dissociation step *CHCHCCHC → *CHCCHC + *CH on the (111) facet of Ni
functional: optB88-vdW//rev-vdW-DF2
remark: not checked against measurements
reaction energy with each species adsorbed separately: 0.24 eV

180° domain wall on the (010) plane of Pca2_1 ZrO2, with the tetragonal pattern reversed and the polar layers in register, which is locally Pbca, strained across the polar axis by +3% along a and 0% along b
functional: r2SCAN+rVV10
remark: not checked against measurements
γDW: 18.7 mJ/m²
Eb for whole-wall migration by one step, oxygen staying within its cation tetrahedron: 626.3 mJ/m²
threshold electric field for barrierless motion of the entire domain wall at 0 K (O stays in its cation tetrahedron): 35 MV/cm
cross-wall polarization change (O staying in its cation tetrahedron): 93.2 μC cm⁻²
expansion normal to the domain wall: -6 pm

amorphous InGaZnO_x (In/Ga/Zn molar ratio 2/2/1), O atom (bonded to 2 In and 1 Zn; 3.34 Å from the defect) at interstitial H (charge -1; as H on metal; nearest metals In at 1.7 Å, In at 3.1 Å, In at 3.2 Å, Ga at 3.4 Å and Ga at 3.5 Å)
functional: DFT (r2SCAN)
remark: such values missed their lab check; a learned potential made the glass; usually not the lowest form at this charge; includes a lasting rearrangement of the glass
¹⁷O C_Q: 4.91 MHz
EFG asymmetry parameter η: 0.69

clean (110) surface of tungsten, tetrakis(dimethylamido)zirconium adsorbed on a full inhibitor layer of butanethiol (bound by BuSH → C4H9* + S* + ½ H2; 2.7 per nm²), less one molecule per cell,, lateral cell area 1.48 nm², under 10 Pa of gas
functional: transition-state theory on r2SCAN+rVV10
remark: not checked against measurements; its electronic state is in doubt; with estimated vibrations
base-10 logarithm of the equilibrium fractional coverage of the intact adsorbate at 250 °C, without reactions: -5.2